Calculated properties

r2SCAN with semicore states run on amorphous In-Zn mixed oxide with a molar In-to-Zn ratio of 5:1, O atom (bonded to 4 In at 2.11 to 2.29 Å), pristine structure from quench run 3 (remark: such values missed their lab check; a learned potential made the glass; the sign means little, as η is near 1) finished: quadrupole coupling C_Q of ¹⁷O = -1.49 MHz
harmonic transition-state theory on optB88-vdW//rev-vdW-DF2 run on reaction Ru(chd)(CO)3* → Ru(CO)3* + chd* on Ru(10-15) precovered with 5.9 CO per nm², 1.69 nm² cell, chd: 1,3-cyclohexadiene (remark: the same calculation in rev-vdW-DF2 missed its lab check on clean surfaces' barriers; the barrier may be far too high, as the path may not begin at the reactant's lowest pose; may be too fast, as any rise to the separated fragments isn't counted; DFT didn't follow the whole path) finished: log10 of the forward rate constant in s⁻¹ (200 °C) = 0.3, log10 of the forward rate constant in s⁻¹ (300 °C) = 2.8, log10 of the forward rate constant in s⁻¹ (400 °C) = 4.5
transition-state theory on RPBE with r2SCAN+rVV10's prefactor run on single Cr adatom at an A step (with a square microfacet) of Au(111) (remark: the same calculation in r2SCAN+rVV10 missed its lab check on barriers) finished: rate per path of descending the step by a hop (25 °C) = 4e+06 s⁻¹, rate per path of descending the step by a hop (100 °C) = 5.8e+07 s⁻¹, rate per path of descending the step by a hop (250 °C) = 1.2e+09 s⁻¹, rate per path of descending the step by a hop (400 °C) = 6.5e+09 s⁻¹
HSE06 on r2SCAN geometries run on bulk InSb (F-43m) in which 6.25% of the indium sites are occupied by zinc (impurity density 9.0×10²⁰ cm⁻³), ordered doping with neutral centers, lattice parameters constrained to undoped r2SCAN+rVV10 values, excluding spin-orbit coupling (remark: not checked against measurements) finished: band velocity relative to the undoped band's (corrected for the array's band folding, at the Fermi surface) = 1, spectral weight kept by the unfolded band (at the Fermi surface) = 97 %, share of the band on Zn (at the Fermi surface) = 1.7 %, share of the band on the replaced atom before doping (at the Fermi surface) = 1.3 %
DD-PBE0 on HSE06 geometries run on wurtzite AlN [P6₃mc, #186], complex formed by a nitrogen-site vacancy and a zinc-for-aluminum substitution (V_N–Zn_Al), charge +1, spin 1/2, about Cs symmetry, nucleus: Al with 4 N at 1.84 to 1.90 Å, 3.14 Å from the atom with the most spin finished: quadrupole coupling eQVzz/h of ²⁷Al = -3.80 MHz, net spin on the atom (in its Voronoi cell) = 0.003 electrons
GGA-PBEsol run on β-Si3N4(0001) with 6.0 NH2 and 6.0 NH per nm², band of the wag of NH2 bonded to Hf and Si (mixed with the twist of NH2 bonded to Hf and Si; the highest in wavenumber of 3 such; one mode per cell) at the reacting site after the step N-H* + HfCl4 → N-HfCl3* + HCl, 1.5 nm² cell (remark: such values missed their lab check in r2SCAN+rVV10; the product may have lower forms) finished: harmonic wavenumber = 899 cm-1
HSE run on regular Si-Si bond with an added H atom near the SiO₂/Si₀.₅Ge₀.₅(001) interface, Si₀.₅Ge₀.₅ strained to Si, 1.6 Å deep in Si₀.₅Ge₀.₅, measured from interface 1 (remark: one site in one model) finished: net spin moment (charge state +1) = 0.00 μB, length of the H atom's shortest bond, to Si (charge state +1) = 1.593 Å, intrinsic atomic orbital (IAO) charge of the H atom (charge state +1) = -0.18 e
RPBE at r2SCAN's lattice run on HfO2 [Pca21], Al on Hf's site next to Si on Hf's site, charge -1, C1 symmetry, local vibrational mode: the 3rd highest of 3 (remark: its lab check passed, but had no case like this; may lie within the host's longitudinal optical band) finished: harmonic wavenumber = 806 cm-1
r2SCAN+rVV10 run on α-cristobalite SiO2(101) with 4.9 single silanols per nm², band of the antisymmetric C-H stretch of CH3 bonded to Al (4 modes per cell) at the reacting site after the step O-SiMe3* + AlMe3 → O-AlMe2* + SiMe4 (earlier: SiMe3(NMe2) binds at O-H and loses NMe2 as HNMe2), 1.6 nm² cell (remark: not checked against measurements; the product may have lower forms) finished: infrared intensity (per cell, field normal to the surface) = 28 km/mol
PBE0-D3(BJ)//ωB97X-D3(BJ) run on MoCl₅ + GeH₃ → MoCl₄ + GeH₃Cl (abstraction, gas phase) (remark: the same calculation in ωB97M-V missed its lab check on transition metals' reaction enthalpies) finished: reaction enthalpy at 298 K = -226.1 kJ/mol
CCSD(T)//ωB97X-D3(BJ) run on gas-phase dissociative ionization e⁻ + SeH(NEt2) → Se(NEt2) + H⁺ + 2 e⁻ (remark: not checked against measurements) finished: thermochemical threshold energy at 0 K = 16.33 eV
HSE run on an N vacancy near the interface of SiO2 on the polar faces of Al0.25Ga0.75N, 5.8 Å into the Al0.25Ga0.75N from interface 2, the N face, (000-1), of Al0.25Ga0.75N against SiO2, at a site bonded to 2 Al + 2 Ga (remark: one site in one model; includes a wider rearrangement of the stack; this method missed its lab check) finished: effective correlation energy U (charge +1) = 2.62 eV, effective correlation energy U (charge 0) = 0.15 eV
rev-vdW-DF2 run on pristine Rh(111), ordered monolayer of the amine C8H19N (R-NH2 → RNH2*, R = octyl), 4.02 molecules per square nanometre, with 1 in the computational cell (remark: this kind of calculation missed its lab check; such tilts were far too large) finished: tilt of the tails from the surface normal = 47 degrees
r2SCAN+rVV10 run on Si(110), with one H on each top Si atom, etch step (*Si)Si(OH)3 + H2O(g) + H2O(g) → *SiH + H2O(g) + Si(OH)4(g) (H2O breaking the last Si-Si back bond, with a second H2O as the proton's relay; once the site has reacted with 2 H2O), 1.25 nm² cell (remark: may include the relief of strain in an etched pit) finished: zero-point correction to the reaction energy (from the separated reactants to the separated products) = -0.01 eV
r2SCAN+rVV10//rev-vdW-DF2 run on overall reaction HfBr₄(g) + (4/3) Si₃H₈(g) = HfSi₂(s) + 2 SiBr₂(g) + (16/3) H₂(g) (remark: this method missed its lab check, putting depositions too far uphill) finished: electronic reaction energy = 3.60 eV, reaction free energy with each gas at 1 bar (200 °C) = 0.69 eV, reaction free energy with each gas at 1 bar (300 °C) = 0.15 eV, reaction free energy with each gas at 1 bar (400 °C) = -0.40 eV
r²SCAN run on sapphire (Al₂O₃), complex formed by a gallium-for-aluminum substitution and a calcium-for-aluminum substitution (Ga_Al–Ca_Al), charge state -1 (remark: such values missed their lab check) finished: initial-state O 1s binding-energy shift from the perfect crystal (one atom 1.4 Å from the defect's centre) = -1.13 eV, initial-state O 1s binding-energy shift from the perfect crystal (one atom 1.5 Å from the defect's centre) = -0.74 eV, initial-state O 1s binding-energy shift from the perfect crystal (one atom 2.3 Å from the defect's centre) = -0.32 eV, initial-state O 1s binding-energy shift from the perfect crystal (one atom 2.5 Å from the defect's centre) = -0.97 eV, initial-state O 1s binding-energy shift from the perfect crystal (one atom 2.6 Å from the defect's centre) = -0.14 eV, initial-state O 1s binding-energy shift from the perfect crystal (one atom 2.7 Å from the defect's centre) = -1.17 eV
LAK on r2SCAN geometries run on amorphous Ga-Zn oxide (Ga:Zn = 1:2), Zn atom (bonded to 4 O; 2.34 Å from the defect) at interstitial H (charge +1; as a hydroxyl; nearest metals Zn at 2.3 Å, Zn at 2.4 Å, Ga at 2.6 Å, Zn at 2.7 Å and Zn at 3.1 Å) (remark: such values missed their lab check; a learned potential made the glass; includes a lasting rearrangement of the glass) finished: quadrupole coupling C_Q of ⁶⁷Zn = 21.4 MHz
r2SCAN+rVV10 run on wurtzite Al₀.₆₇Sc₀.₃₃N (0001) film on a Pt(111) bottom contact and under an Au(111) top contact, electrodes shorted, 8 cation planes thick, ordered alloy with zigzag chains of the rarer cation, fcc Pt and fcc Au strained to fit the film, abrupt single-domain model, polarized toward the top interface, planes counted from the interface that the polarization points away from (remark: not checked against measurements) finished: out-of-plane polar cation-anion offset in cation plane 1 = 0.42 Å, out-of-plane polar cation-anion offset in cation plane 2 = 0.49 Å, out-of-plane polar cation-anion offset in cation plane 3 = 0.49 Å, out-of-plane polar cation-anion offset in cation plane 4 = 0.49 Å, out-of-plane polar cation-anion offset in cation plane 5 = 0.49 Å, out-of-plane polar cation-anion offset in cation plane 6 = 0.48 Å
RPBE run on diffusive transport of rhenium along the Ir(111)/TiN(111) coincidence interface (TiN terminated by Ti), 16:13 lattice match, 13.9° rotation, strains of 0.8% and 0.8% in TiN (remark: the same calculation in r2SCAN missed its lab check; an idealized interface; metastable, as the host can rebuild around the defect; not relaxed in its magnetic state) finished: energy of the pair of substitutional Re and a vacancy on Ir sites above the most stable state of Re there = 1.16 eV
HSE06 on r2SCAN+rVV10 geometries run on wurtzite AlN alloyed with Zn and Si at 16.7% and 16.7% of the cation sites, respectively, (0001) film biaxially strained by 0%, one Al₃₂Zn₈Si₈N₄₈ SQS, P reversal in 48 f.u., lowest path found, path unconstrained finished: computed band gap (at the transition state) = 3.65 eV
ωB97M-V/SMD//B3LYP-D4 with no outer waters run on water-solvated [Hf(C₆H₆NO₆)(OH)(H₂O)₃] complex, dodecahedral, singlet, ligand bound by 1 amine N and 3 carboxyl O; ligand, in any protonation state: nitrilotriacetate finished: HOMO energy = -10.124 eV, LUMO energy (may be a diffuse state) = 0.571 eV, continuum solvation energy = -280.0 kJ/mol, dipole moment = 16.46 D
r2SCAN on HSE06 geometries run on bixbyite In2O3 [Ia-3], Ga on In's site next to interstitial O, charge +1, spin 1/2, on the In site with 6 O at a mean 2.19 Å, about C1 symmetry, nucleus: O with 1 O at 1.32 Å, 1 Ga at 2.01 Å and 1 In at 2.43 Å, part of the defect and with the most spin finished: quadrupole coupling eQVzz/h of ¹⁷O = 13.8 MHz, net spin on the atom (in its Voronoi cell) = 0.521 electrons
r2SCAN with semicore states run on amorphous In-Ga-Zn oxide (In:Ga:Zn = 2:1:3), Ga atom (bonded to 5 O at 1.87 to 2.06 Å), defect-free, quenched sample 6 (remark: such values missed their lab check; a learned potential made the glass) finished: quadrupole coupling C_Q of ⁷¹Ga = -13.6 MHz
r2SCAN+rVV10 run on pristine (001) facet of C54-type TiSi₂, W atom (bonded to 4 N, and to 2 Si of the surface) of intact adsorbed W(NtBu)2(NMe2)2, coverage 0.64 × 10¹⁴ cm⁻² (remark: the thin slab distorts; the surface is metastable, as it has a lower form; partly dissociated, with a bond stretched by over 18%; a bond of the surface opens) finished: shortest bond length W-N = 1.78 Å, longest bond length W-N = 2.41 Å, shortest bond length W-Si (to the surface) = 2.55 Å, longest bond length W-Si (to the surface) = 2.67 Å, height above the adsorbate-free surface's top heavy atom = 2.1 Å
HSE run on 4H-SiC, complex formed by oxygen in an interstitial position and a beryllium-for-silicon substitution (Oᵢ–Be_Si), ground-state structure at each charge state q (remark: not checked against measurements) finished: change in formation energy at a hydrostatic volume change of -1.5% (charge -1, Fermi level at the valence band top) = 179 meV, change in formation energy at a hydrostatic volume change of +1.5% (charge -1, Fermi level at the valence band top) = -178 meV, change in formation energy at +2% biaxial strain in the (001) plane (charge -1, Fermi level at the valence band top) = -530 meV, change in formation energy at -1% strain under uniaxial stress along [100] in the most favourable orientation (charge -1, Fermi level at the valence band top) = -59 meV, change in formation energy at +1% strain under uniaxial stress along [100] in the most favourable orientation (charge -1, Fermi level at the valence band top) = -158 meV
r2SCAN+rVV10 run on one Hf atom on free-standing monolayer h-BN with a 21.8° tilt boundary of pentagons and heptagons, with N-N bonds, where it lands from above finished: Bader charge of Hf = 0.41 e, Hirshfeld moment of Hf = 1.26 μB, net spin moment = 2 μB, shortest Hf-N distance = 2.50 Å, shortest Hf-B distance = 2.52 Å
r²SCAN run on ZrO₂:Sc (Pca2₁, 12.5% cation-site substitution, 3.12% of O sites vacant for charge balance), (001) film with εxx = εyy = +2% in the film plane, one quasirandom Zr₂₈Sc₄O₆₂ supercell, monodomain, index 1 for the long axis, index 3 for the polarization direction relative to fluorite (remark: not checked against measurements; the polar phase is strongly distorted) finished: elastic constant C11 = 206 GPa, elastic constant C22 = 331 GPa, elastic constant C33 = 349 GPa, elastic constant C23 = 101 GPa, elastic constant C13 = 60 GPa, elastic constant C12 = 52 GPa
HISS run on interstitial H near the SiO₂/GaN(11̄00) interface, d = 4.6 Å from interface 1 into a-SiO₂, bonding: 1 O (q = +1), 1 Si (q = -1) (remark: one site in one model; its depth differs with its charge; the same calculation in HSE06 missed its lab check) finished: transition level above valence band of GaN (+1/-1) = 4.06 eV
LAK on r2SCAN geometries run on amorphous 1:4:1 indium-gallium-zinc oxide, Ga atom (bonded to 5 O; 2.72 Å from the defect) at interstitial H (charge +1; as a hydroxyl; nearest metals Ga at 2.2 Å, Zn at 2.4 Å, Ga at 2.7 Å, In at 2.8 Å and In at 2.9 Å) (remark: such values missed their lab check; a learned potential made the glass) finished: quadrupole coupling C_Q of ⁷¹Ga = 16.2 MHz
GGA-PBEsol run on bare Cu(100) surface, band of the rock of CH3 bonded to Si (the lower in wavenumber of 2 such; 3 modes per cell) at the reacting site after the step SiMe3(NMe2) → SiMe3* + NMe2*, in-plane cell area of 1.0 nm² (remark: not checked against measurements; the product may have lower forms) finished: infrared intensity (per cell, field normal to the surface) = 0.3 km/mol
r2SCAN-D4//ωB97X-D3(BJ) run on gaseous RhO(CH2CHCH2)(CO)2 (remark: a species has a lower, rearranged form) finished: energy of the triplet relative to the singlet = 25.2 kJ/mol
rev-vdW-DF2//r2SCAN+rVV10 run on otherwise H-covered diamond(110), reaction SiH3* → SiH3(g) (desorption of a radical) at a surface C atom, a neighbouring C bears H, 1.07 nm² cell (remark: not checked against measurements) finished: desorption energy = 2.78 eV